DFT results

PBEsol on HSE06 geometries predicts that the point defect Cu_Ge in germanium-I (at the measured lattice, charge 0, spin 1/2, about Cs symmetry, nucleus: Cu with 4 Ge at 2.30 to 2.38 Å, part of the defect and with the most spin) (remark: probably depends on the cell's size; sensitive to the k-mesh) has a Voronoi spin population of the atom of 0.098 electrons. rev-vdW-DF2 predicts that an ordered monolayer of the phosphonic acid C11H25O4P (R-PO(OH)2 → RPO3H* + ½ H2, R = 11-hydroxyundecyl) on adsorbate-free TiN(100) (molecules packed at 3.2 per nm², 2 to a cell) (remark: this kind of calculation missed its lab check) has a monolayer height, measured from the uncoated surface's highest atom to the molecules' highest atom with H omitted of 11.7 Å. DFT (r2SCAN) predicts that an H atom (neighbours Ga at 1.56 Å (which has 3 O); nearest O at 2.77 and 2.97 Å) at an O vacancy holding one H (charge 0; as H on metal; the missing O was bonded to 1 Ga and 2 Zn; nearest metals Ga at 1.7 Å, Zn at 2.8 Å, Zn at 2.8 Å, In at 3.0 Å and In at 3.6 Å) in low-density amorphous InGaZnO4 (4.75 g/cm³) (remark: a learned potential made the glass; this form is never the stable one in HSE06) has an integrated s spin density within the atom's PAW sphere of 0.004 electrons. rev-vdW-DF2//r²SCAN+rVV10 gives the etch step (*O)SiF3 + HF(g) + HF(g) → *OH + HF(g) + SiF4(g) (HF breaking the last Si-O back bond, with a second HF as the proton's relay; once the site has reacted with 2 HF) on silanol-terminated alpha-cristobalite SiO2 (101) surface, 4.9 OH nm⁻², all single silanols (surface area of 1.63 nm² per cell) (remark: r2SCAN+rVV10 missed its lab check on barriers; a higher saddle may lie on the way; the saddle covers only a later part of the step; the saddle covers only part of the step) a barrier for the reverse step, starting from the adsorbed products of 1.09 eV. DFT (r2SCAN) gives an extra Cl atom in amorphous Ta4N (mean over cells, at the highest saddle of the easiest endless path) (remark: a learned potential made the glass) a d_min(Cl–host) of 2.34 Å and a Nc of Cl of 5.3. HISS predicts that Ga_Si close to the interface of the a-SiO2/a-InGaZnO4 heterostructure, model no. 2 (1.6 Å into the amorphous SiO2 from interface 1, at a site bonded to 4 O, Fermi level at the VBM of amorphous InGaZnO4, against α-Ga and Si) (remark: one site in one model; a hybrid's energy for a metal is a doubtful reference; not checked against measurements) has a formation energy, charge state -1 of 6.82 eV. ωB97X-D3(BJ) predicts that the product complex (PC) for RuH(O)F3 + H2 → RuH2(O)F2 + HF (protolysis, gas phase) (spin singlet) has a total Hirshfeld charge of the reactant 1 fragment of -0.17 e. PBEsol ΔSCF on HSE06 geometries gives a C atom (bonded to 3 Si at 1.88 to 1.90 Å and 1 P at 1.89 Å; bonded to the added P; 1.3 Å into the 4H-SiC from the interface at the Si face (0001) of 4H-SiC) at a C dangling bond (backed by three C, a C on a Si site of the top layer) with P in place of the C (charge 0; 0.6 Å into the 4H-SiC from the interface at the Si face (0001) of 4H-SiC) in a stack of SiO2 on the {0001} faces of 4H-SiC (structural model 4) (remark: atoms' shifts narrowly missed their lab check; one small model of the interface) a C 1s core-level shift relative to the same atom in the defect-free structure of -0.27 eV, an initial-state component of the C 1s CLS vs. the same atom in the defect-free cell of -0.20 eV and a contribution of final-state screening to the carbon 1s XPS shift compared with the same atom without the defect of -0.07 eV. HSE06 ΔSCF on r²SCAN geometries gives the C_i–O_i center in 4H-silicon carbide (4H polytype, charge -2, on the C site with 4 Si at 1.88 to 1.90 Å, atom: O with 1 C at 1.44 Å and 3 Si at 1.86 to 2.01 Å, part of the defect) (remark: such values missed their lab check) an O 1s core-level shift with respect to O_C in the +2 charge state of -3.84 eV. HSE06 on r²SCAN geometries predicts that an O atom (bonded to 1 Ga and 2 Zn; 3.62 Å from the defect) at interstitial H (charge -1; as a hydroxyl; nearest metals Zn at 2.4 Å, Zn at 2.5 Å, Ga at 2.6 Å, Ga at 2.8 Å and Zn at 3.0 Å) in amorphous Ga-Zn oxide (Ga:Zn = 1:1) (remark: such values missed their lab check; a learned potential made the glass; metals trap two of the electrons; includes a lasting rearrangement of the glass; the sign means little, as η is near 1) has a nuclear quadrupole coupling constant C_Q of ¹⁷O of 4.94 MHz. hybrid DFT (HSE06) predicts that oxygen at an interstitial site near the junction of monoclinic-phase HfO2(001) and amorphous SiO2 (6.3 Å into the monoclinic HfO2 from interface 1, bonded to 3 Hf + 1 O at charge +2, bonded to 3 Hf at charge -2) (remark: one site in one model; a metastable level; this method missed its lab check) has a thermodynamic transition level ε(+2/+1) referenced to the valence band maximum of monoclinic HfO2 of 1.77 eV, an ε(+2/+1) below the conduction band minimum of monoclinic HfO2 of 3.92 eV, a thermodynamic charge-state transition energy (+2/+1) measured from the valence band top of amorphous SiO2 of 2.33 eV, an energy from the +2/+1 transition level up to the amorphous SiO2 CBM of 5.14 eV, a thermodynamic transition level ε(+1/0) referenced to the valence band maximum of monoclinic HfO2 of 1.14 eV and an ε(+1/0) below the conduction band minimum of monoclinic HfO2 of 4.54 eV. B3LYP-D4/C-PCM gives the second transition state in the aqueous cleavage of the In-As bond of In(OH)2(H2O)-AsH2 (a cluster model of InAs) by acid hydrolysis with H3O⁺ (3 further explicit waters, etchant at 1 mol/L, hydrolysis; at this point: In-As breaks) an imaginary frequency magnitude of 42 cm⁻¹. hybrid DFT (HSE06) gives the point defect Os_Zr in monoclinic zirconia (P2_1/c) (charge -3, spin 1/2, about C1 symmetry, nucleus: O with 1 Os at 2.01 Å and 3 Zr at 2.09 to 2.24 Å, 2.01 Å from the atom with the most spin) (remark: this charge is never the stable one; the sign means little, as η is near 1) a ¹⁷O NQCC of 1.81 MHz and a quadrupolar asymmetry parameter ηQ of 0.97. RPBE//rev-vdW-DF2 gives the reaction Rh(EtCp)(cod)* → Rh(EtCp)* + cod* on Rh(111) precovered with 5.7 CO per nm² (1.57 nm² cell, cod: 1,5-cyclooctadiene) (remark: the barrier may be too high, as the path starts above the reactants' lowest state; DFT didn't follow the whole path; the clean surface's value is doubtful) a change in transition-state energy from the clean surface, with both energies relative to the gas of 0.24 eV. HSE06-D3(BJ)//r²SCAN+rVV10 gives the etch step *OH + *OH → *O + H2O(g) (H2O forming from OH and a neighbouring OH; once the site has reacted with 2 HCl) on β-Ga2O3(010) (clean surface) (simulation cell of 1.37 nm²) (remark: the saddle covers only a later part of the step; the surface is metastable, as it has a lower form) a theoretical E_gap (thin slab, incl. surface states, TS) of 3.11 eV. hybrid DFT (HSE06) predicts that the Ca_Al–Zr_Al center in α-alumina (R-3c) (charge -1, spin 1/2, about C3 symmetry, nucleus: O with 2 Al at 1.81 to 1.82 Å, 1 Zr at 2.14 Å and 1 Ca at 2.29 Å, 2.14 Å from the atom with the most spin, mean of 3 alike) has a ¹⁷O HFC principal value Aii (lowest in magnitude) of 1.45 MHz, an intermediate-magnitude principal value of the ¹⁷O hyperfine tensor of 1.86 MHz, a ¹⁷O HFC principal value Aii (greatest in magnitude) of -7.33 MHz and an A_iso^core(¹⁷O) of 1.45 MHz. DFT-PBEsol predicts that an ordered substitutional alloy with Pb occupying 1/16 of the Cu sites in copper (Fm-3m) (Cu15Pb, no net charge, symmetry Im-3m, stretched along [110], other stresses zero) has a true tensile stress at 10% strain of 2.90 GPa. r²SCAN+rVV10 predicts that the band of the antisymmetric C-H stretch of CH2 bonded to C and Ir (one mode per cell) at the reacting site after the step Pt(MeCp)Me3 → C9H15Pt* + H* (Pt(MeCp)Me3 dissociates at a C-H bond of the ring's methyl) on clean Ir(111) surface (in-plane cell area of 1.0 nm²) (remark: the product may have lower forms) has a mean internuclear distance r of the bonds taking part in the stretch of 1.089 Å and an interatomic force constant along the bond axis, from the Cartesian Hessian of 31.0 eV/Å². RPBE on r²SCAN geometries gives an extra K atom in amorphous W39Si23N38 (relaxed from the largest voids, mean over sites) (remark: the same calculation in r2SCAN missed its lab check; a learned potential made the glass; other atoms move most in some hops; the glass settled further at some sites; single hops understate the barrier to diffusion) a lowest single-hop migration barrier of 2.55 eV and a solution energy at the transition state of the lowest-barrier hop (bulk K reference) of 3.69 eV. DFT (r2SCAN) predicts that the Se_Si–Sn_Si center in c-silicon (total magnetic moment 0 μB for q = +2 and 1 μB for q = +1) (remark: this method missed its lab check) has a (2+/+) charge transition level above the VBM of 0.28 eV and a (2+/+) charge transition level below the CBM of 0.49 eV. HSE06 on r²SCAN geometries predicts that an O atom (bonded to 3 Ga at 1.84 to 1.91 Å) in amorphous InGaZnO_x (In/Ga/Zn molar ratio 1/2/1) (quenched structure 5, no defects) (remark: such values missed their lab check; a learned potential made the glass) has a nuclear quadrupole coupling constant C_Q of ¹⁷O of 4.51 MHz. RPBE predicts that P diffusion along the coincidence interface of Ru(0001) with N-terminated TiN(111) (matched at 16:13 surface cells, rotated by 13.9°, TiN strained by 0.3% and 0.3%) (remark: the same calculation in r2SCAN missed its lab check; an idealized interface) has a relative energy of substitutional P, referenced to the most stable P state there of 0.00 eV, a relative energy of the substitutional P–vacancy pair on Ru sites, referenced to the most stable P state there of 0.51 eV and an energy of the P interstitial/interstitialcy relative to the lowest-energy P configuration there of 1.46 eV. PBE0-D3(BJ)//ωB97X-D3(BJ) predicts that the Ti(NH2)3F···NH3 precursor complex on the gas-phase protolysis pathway to Ti(NH2)4 + HF (spin singlet) (remark: not checked against measurements) has a relative enthalpy at 298 K (vs. separated reactants) of -33.6 kJ mol⁻¹. r²SCAN+rVV10//rev-vdW-DF2 gives CH3CHI adsorbed on the Ru(0001) surface with 2.5 preadsorbed acetylacetonate ligands per nm² (1.59 nm² cell, acac: acetylacetonate) (remark: the same calculation in rev-vdW-DF2 missed its lab check on clean surfaces) an E_f [CH4(g)/HI(g)/H2(g) reference] of 1.25 eV. DD-PBE0 on HSE06 geometries gives the Mg_Hf–Ta_Hf center in monoclinic hafnium oxide (charge 0, spin 1/2, about C1 symmetry, nucleus: O with 3 Hf at 2.03 to 2.15 Å, 2.81 Å from the atom with the most spin) (remark: this charge is never the stable one) an isotropic ¹⁷O HFCC of -6.48 MHz, a ¹⁷O dipolar hyperfine coupling T (A∥ = a_iso + 2T) of -6.98 MHz, a ¹⁷O NQCC of -1.11 MHz and a Voronoi spin population of the atom of 0.039 electrons. BEEF-vdW on rescaled rev-vdW-DF2 geometries gives Sc substituting for one Ni atom in the outermost layer of the ferromagnetic Ni(111) surface (remark: the same calculation in rev-vdW-DF2 missed its lab check on pure metals) a Sc_Ni defect formation energy (μ_Sc from solid Sc, μ_Ni from ferromagnetic bulk Ni) of -1.72 eV and an impurity segregation energy, E(this site) − E(same site type 4.0 Å deep) of -0.70 eV. hybrid DFT (HSE06) predicts that defect complex of an oxygen vacancy and an added nitrogen atom near the a-Al2O3/a-InGaZnO4 heterointerface (0.2 Å from interface 1 on the amorphous InGaZnO4 side) (remark: one site in one model; the glass itself may hold the carrier; the defect moves or rebonds away from this site; includes a wider rearrangement of the stack; its depth differs with its charge; this method missed its lab check) has a thermodynamic charge-state transition energy (+5/+4) measured from the valence band top of amorphous InGaZnO4 of 1.93 eV, a thermodynamic charge-state transition energy (+5/0) measured from the valence band top of amorphous InGaZnO4 of 2.27 eV and a thermodynamic charge-state transition energy (+4/-1) measured from the valence band top of amorphous InGaZnO4 of 2.33 eV. DFT (r2SCAN) predicts that an H atom (neighbours In at 1.97 Å (which has 5 O), In at 2.00 Å (5 O); nearest O at 2.77 and 2.78 Å) at an O vacancy holding one H (charge +1; as H on metal; the missing O was bonded to 3 In; nearest metals In at 2.2 Å, In at 2.5 Å, In at 2.6 Å, In at 2.8 Å and Ga at 3.0 Å) in amorphous ternary oxide containing indium and gallium in a mole ratio of 3 to 1 (remark: such values missed their lab check, which had only other elements; a learned potential made the glass) has an electric quadrupole coupling constant C_Q of the ²H nucleus of 0.037 MHz and a ηQ of 0.38. r²SCAN+rVV10 predicts that a top Al atom (originally bonded to 6 F) carrying 2 hfac (the surface has 2 F fewer) on (01-12) surface of α-AlF3 at its hexacoordinate site (surface area of 1.92 nm² per cell) (remark: a state may be metastable) has a Bader charge on Al of 2.65 e, a sum of the Bader charges of the ligands of -1.72 e, an outward displacement of the Al atom of -0.16 Å, a minimum Al-surface bond length of 1.77 Å and a number of bonds still linking the Al atom to the surface of 4. r²SCAN+rVV10 predicts that Mg_4 cluster adsorbed on Mo(110) (energetically preferred flat adsorption geometry) has a minimum Mg–Mg distance within the cluster of 3.11 Å, a minimum distance to surface Mo atoms of 2.75 Å, a Bader charge transfer from the cluster to the support (positive when the cluster loses electrons) of 4.32 e, a μ_spin(cluster), Hirshfeld of 0.0 Bohr magnetons and an adhesion energy relative to the free cluster frozen in its supported geometry (positive = bound) of 8.73 eV. ωB97M-V//r²SCAN+rVV10 predicts that the reaction Sc* + 3 F* + PMe3(g) → Sc vacancy + ScF3(PMe3)(g) at a top Sc atom (originally bonded to 6 F) on six-coordinated surface site of ScF3(100) (surface area of 1.62 nm² per cell) (remark: not checked against measurements; includes a rearrangement of the surface; the vacancy's form may be peculiar to r2SCAN+rVV10) has an overall reaction energy per removed atom of 3.30 eV. PBEsol ΔSCF on HSE06 geometries predicts that an Al atom (bonded to 5 O at 1.76 to 1.90 Å; 4.6 Å from the defect's centre; 3.3 Å into the amorphous Al2O3 from the other interface) at an O vacancy with added H (charge +3; 3.7 Å into the amorphous Al2O3 from the interface) in a stack of a-Al2O3/a-InGaZn4O7 stack (remark: atoms' shifts narrowly missed their lab check; one small model of the interface; includes a wider rearrangement of the stack; atoms move off their sites; the passivant doesn't stay bonded at the defect; a lower structure may be missing; the frozen core made Al's shifts 12% off in test molecules) has an Al 2p core-level shift relative to the same atom in the defect-free structure of 0.67 eV, an initial-state component of the Al 2p CLS vs. the same atom in the defect-free cell of 0.74 eV and a contribution of final-state screening to the aluminum 2p XPS shift compared with the same atom without the defect of -0.07 eV.